1. RbCN$_3$H$_4$ in Pnma: r2SCAN+rVV10 theoretical band-gap energy 4.56 eV
2. Cd1 Ga10 O16 in R3m: hybrid DFT (HSE06) theoretical band-gap energy 3.62 eV
3. Ga1 Nb3 Si1 in Cmmm: DFT (r2SCAN) theoretical band-gap energy 0.00 eV
4. YAlO3 in Pnma: hybrid DFT (HSE06) theoretical band-gap energy 7.44 eV